First-principles data

With r2SCAN+rVV10, we obtain for the reaction O-H* + HfCp(NMe2)3 → O-Hf(C5H5)(NMe2)2* + HNMe2 (HfCp(NMe2)3 = (cyclopentadienyl)tris(dimethylamido)hafnium) at a full inhibitor layer of methanesulfonic acid (bound by MeSO3H + OH* → CH3SO3* + H2O; 4.2 per nm²) on amorphous HfO2 with 6.7 OH per nm² (1.19 nm² cell) (remark: an unconfirmed saddle; one patch of a glass that a learned potential made) a transition-state H–N distance (reacting atoms) of 1.58 Å, a transition-state Hf–O distance (reacting atoms) of 2.02 Å, a transition-state O–H distance (reacting atoms) of 1.10 Å and a transition-state Hf–N distance (reacting atoms) of 2.34 Å.